{"formula": "SiH3Cl adsorbed on Mo(110)", "xc": "detailed balance with unit sticking on rev-vdW-DF2", "remark": "this method missed its lab check on binding energies; some starts fell apart, so it may be short-lived", "log10 of the desorption rate constant in s⁻¹ at 200 °C": -10.5, "log10 of the desorption rate constant in s⁻¹ at 300 °C": -5.8, "log10 of the desorption rate constant in s⁻¹ at 400 °C": -2.6}